With HSE, we obtain for trigonal Zn3STe2 in P3m1 a theoretical smallest valence-to-conduction band gap at the same k-point of 1.214 eV.

Calculations on triclinic Sb4Ta2O11 in P-1 (-1.5% isotropic strain within the (001) plane) with r2SCANh yield a theoretical smallest valence-to-conduction band gap at the same k-point of 3.650 eV.

Calculations on tetragonal Ca2HfTiO6 in I4/m (3 GPa) with GW (G₀W₀@r2SCAN) yield a theoretical smallest valence-to-conduction band gap at the same k-point of 4.958 eV.

With PBEsol0, we obtain for triclinic In2AlGaSe6 in P1 (under uniaxial strain of +0.75% in the [001] direction) a theoretical smallest valence-to-conduction band gap at the same k-point of 2.548 eV.